DFT results

Tl2SiSe3 [#2], valence-band holes | r²SCAN with spin–orbit coupling | maximum S²σ/τ at 300 K 11 ×10¹⁰ W/(m K² s) | maximum S²σ/τ at 600 K 28 ×10¹⁰ W/(m K² s) | maximum S²σ/τ at 900 K 39 ×10¹⁰ W/(m K² s)
Na2Al(OH)4Cl [P4/nmm], holes | r²SCAN with spin–orbit coupling | maximum S²σ/τ at 300 K 10 ×10¹⁰ W/(m K² s) | maximum S²σ/τ at 600 K 16 ×10¹⁰ W/(m K² s) | maximum S²σ/τ at 900 K 18 ×10¹⁰ W/(m K² s)